DFT results

Task: estimate the hybrid DFT (HSE06) result for Al5IrNb2 [C2/m, no. 12].
Answer: bulk modulus B 156 GPa

Q: What does DFT (r2SCAN) give for cubic double perovskite ReCrSr2O6 (remark: doubtful)?
A: The formation energy per atom is -2.59 eV per atom.

Q: What does r²SCANh give for Pb2SnS3 [Amm2]?
A: The calculated minimum direct band gap is 1.359 eV.

Q: What does DD-RSH-CAM give for Ba2MnB2O6 [C2/m] (spins alternating (010) planes)?
A: The magnetization M is 0.00 μ_B/atom.

Q: What does DFT-PBEsol give for NbTaY2O8 [P2, no. 3] (remark: doubtful: two programs disagree under PBEsol)?
A: The optical extinction coefficient at a wavelength of 193 nm is 1.006.

Task: estimate the hybrid DFT (HSE06) result for ZnHgMg3Se5 [R3m, no. 160] (cell parameters taken from Mg3HgZnS5).
Answer: calculated minimum direct band gap 1.986 eV

Task: estimate the DFT-PBEsol result for Al2Ba2O5 [P4/mmm, no. 123].
Answer: average electron effective mass 0.65 m_e

Q: What does rMS-RPBEl give for Mg2SiO4 [P-3m1, no. 164]?
A: The reciprocal of the direction-averaged inverse hole effective mass is 3.411 m_e.

Task: estimate the PET-OMAD-S (machine-learned potential) result for Sc8AsP3Te4 [R-3m, no. 166].
Answer: volume 21.4 Å^3/atom

Task: estimate the BEEF-vdW result for Ga3PdSr2 [P-6m2, no. 187].
Answer: volume 26.2 Å^3/atom

Q: What does hybrid DFT (HSE06) give for Co3FeSi2 [C2/m, no. 12] (remark: doubtful)?
A: The magnetization M is 1.17 μ_B/atom.

Q: What does DFT-PBEsol give for VNb2Ta2C5 [R3m, no. 160]?
A: The volume is 10.6 Å^3/atom.

Task: estimate the DFT (LDA) result for PbGe3Te4 [R3m, no. 160].
Answer: strong-absorption edge at α = 10 × 10⁴ cm⁻¹ 1.035 eV, reflectivity R(λ = 589 nm) 62.18 %, refractive index at a wavelength of 589 nm 5.204, optical extinction coefficient at a wavelength of 589 nm 4.068, refractive index at a wavelength of 193 nm 0.794 and optical extinction coefficient at a wavelength of 193 nm 1.607

Q: What does HSE03 give for CaCu4In2Sn [R-3m]?
A: The density of states within about 0.2 eV of the Fermi energy is 0.355 states/eV per atom.

Task: estimate the SCAN0 result for MgSnPbTe3 [Imm2, no. 44] (+3% biaxial strain in (100), no Poisson relaxation).
Answer: calculated band-gap energy 1.18 eV

Q: What does hybrid DFT (HSE06) give for Cu2Ag2Pt3 [C2/m, no. 12]?
A: The calculated band-gap energy is 0.00 eV.